First-principles data

Compound  Space group  Theory  Result
GaBeF$_5$  C2/c, No. 15  HSE06  computed least direct gap 8.93 eV; computed band gap with spin-orbit coupling 8.93 eV
C16H28N10NiO10  P-1  HSE06  computed least direct gap 4.97 eV
ZrRu$_2$Si  Fm-3m, No. 225  HSE06  computed least direct gap 1.01 eV; computed band gap with spin-orbit coupling 0.90 eV
MoW$_2$Se$_2$S$_4$  P3m1, No. 156  HSE06  computed least direct gap 1.58 eV; computed band gap with spin-orbit coupling 1.41 eV; computed least direct gap with spin-orbit coupling 1.43 eV